DFT results

We ran PET-MAD-S 1.6 (machine-learned potential) on ScInO$_{3}$ in R3c and found that its volume is 12 Å³/atom.